First-principles data

Q: What does HSE06 give for germanium on the bismuth site in a sheet of BiSrSe$_{2}$F (1 of 4 replaced)?
A: The calculated energy separation between the highest filled and lowest empty states is 0.000 eV.

Q: What does r2SCAN+rVV10 give for lanthanum on the strontium site in Sr$_{2}$BaO (Fd-3m) (1 of 16 replaced) (remark: doubtful: the moment doesn't fit the electron count, so bands are partly filled on this k-mesh)?
A: The calculated energy separation between the highest filled and lowest empty states is 0.000 eV.